Simulation summary

α-cristobalite SiO2(101) surface with 4.9 single silanol groups per nm², band of the O-H stretch of weakly hydrogen-bonded OH bonded to Si (the higher in wavenumber of 2 such; one mode per cell) at the reacting site after the step O-SiMe3* + BCl3 → O-BCl2* + SiMe3Cl (earlier: SiMe3(NMe2) binds at O-H and loses NMe2 as HNMe2), cell covering 1.6 square nanometres / DFT (PBEsol) (remark: such values missed their lab check in r2SCAN+rVV10; the product may have lower forms) / harmonic vibrational wavenumber ν̃: 3643 cm-1
β-Si3N4(0001) (NH2: 6.0 nm⁻², NH: 6.0 nm⁻²), band of the free N-H stretch of hydrogen-bonded NH2 bonded to Si (the lower in wavenumber of 2 such; one mode per cell) at the reacting site before the step N-H* + N-Hf(NH2)3* → (N)2Hf(NH2)2* + NH3 (earlier: HfCl4 binds at N-H and loses Cl as HCl, then NH3 replaces the grafted group's Cl with NH2, releasing HCl (three times)), cell covering 1.5 square nanometres / DFT (PBEsol) (remark: such values missed their lab check in r2SCAN+rVV10) / harmonic vibrational wavenumber ν̃: 3438 cm-1
hydroxylated m-HfO2(-111) surface (OH coverage: 2.3 nm⁻² terminal, 2.3 nm⁻² bridging), band of the bend of OH bonded to Hf (one mode per cell) at the reacting site before the step OH* + MeSO3H → O3SMe* + H2O, cell covering 1.3 square nanometres / DFT (PBEsol) (remark: such values missed their lab check in r2SCAN+rVV10) / harmonic vibrational wavenumber ν̃: 685 cm-1
amorphous InGaZnO4 slab bearing 6.9 OH per square nanometer of surface, band of the symmetric Si-Cl stretch of Cl bonded to Si (mixed with the Si-Si stretch of Si bonded to three Cl and Si; the highest in wavenumber of 3 such; one mode per cell) at the reacting site before the step O-H* + O-Si(SiCl3)Cl2* → (O)2Si(SiCl3)Cl* + HCl (earlier: Si2Cl6 binds at O-H and loses Cl as HCl; SiCl3 = trichlorosilyl), cell covering 1.2 square nanometres / r2SCAN+rVV10 (remark: such values missed their lab check in r2SCAN+rVV10; one small patch, and a learned potential made the glass) / harmonic vibrational wavenumber ν̃: 609 cm-1 / harmonic band position after H → D exchange: 613 cm-1